Calculated properties

[r²SCAN] triclinic ordered Sr₁.₅Ca₀.₅Pd₂In [P1, no. 1]: mean distance from Ca to its 15 nearest neighbours = 3.509 Å